First-principles data

formula  symmetry  system  functional  remark  ΔE_f [eV]
NbS3SeW  P3m1  neutral missing Se atom (site 1 of 2), 48-atom cell, μ_i = μ_i(pure element)  DFT-HSE06  doubtful: it includes the strain energy of another functional's geometry  3.13
S7Sn4Te  -  neutral missing Sn atom (next to 6 S) in a sheet, 36-atom cell, μ_i = μ_i(pure element)  SCAN+rVV10  doubtful: it includes the strain energy of another functional's geometry  3.97